First-principles data

| Formula | Space group | System | Functional | Remark | Result |
|---|---|---|---|---|---|
| Ti2PBi | P6_3/mmc, hexagonal | neutral P on the Bi site, 32-atom supercell, referenced to the pure elements | HSE06 hybrid DFT | doubtful: it includes the strain energy of another functional's geometry | formation energy -0.80 eV |
| SrRhF6 | R-3m, rhombohedral | - | GGA-PBEsol | - | density of states within about 0.2 eV of the Fermi level 0.834 states/eV per atom; spin polarisation near the Fermi level -96.92 %; largest spin moment on one atom 0.572 μB |
| Yb3Pd4 | R-3, rhombohedral | neutral Pd vacancy defect (site 1 of 3), supercell size: 28 atoms, chemical potential limit: Pd-rich | DFT-LDA | doubtful: it includes the strain energy of another functional's geometry | formation energy 1.45 eV |
| CaNb2Ru3 | P4/mmm, tetragonal | - | HSE12s | - | density of states within about 0.4 eV of the Fermi level 0.415 states/eV per atom |
| ZrNi2Cu | I4/mmm, tetragonal | (100) surface, 7.6-Å-thick slab | HSE03+SOC | - | work function 3.90 eV |
| TiCoAl2 | R-3m | - | EAM (force field) | doubtful: the cell is unstable against strain in DFT | shear modulus (Hill average) 36.76 GPa; Young's modulus (Hill average) 96.38 GPa; elastic constant C11 168.0 GPa; elastic constant C12 71.37 GPa; elastic constant C13 46.13 GPa; elastic constant C33 119.6 GPa |
| Hf5CN4 | I4/mmm, tetragonal | - | r2SCAN meta-GGA | - | calculated band gap 0.00 eV |
| Mg4Pt2Ag | R-3m | - | PET-MAD-S 1.6 (machine-learned potential) | - | volume 18.0 Å³/atom |
| PdCuF6 | R-3, rhombohedral | Cd substitutional on Cu, 1 of 4 replaced | HSE06 hybrid DFT | - | net spin moment of the cell 3 μB; largest spin moment on one atom 0.871 μB |
| InGa6AsSb6 | P1, triclinic | neutral Ga vacancy defect (site 3 of 6), 42-atom simulation cell | HSE06 hybrid DFT | doubtful | net spin moment of the cell 0.999 μB; largest spin moment on one atom 0.164 μB |
| RuNi2Cu2 | R-3m, rhombohedral | - | optB86b-vdW | doubtful: it includes the strain energy of another functional's geometry | formation energy 0.08 eV/atom |
| Ba2Au4Ga3Sb | C222, orthorhombic | La substitutional on Ba, 1 of 6 replaced | r2SCAN meta-GGA | - | density of states within about 0.4 eV of the Fermi level 0.479 states/eV per atom |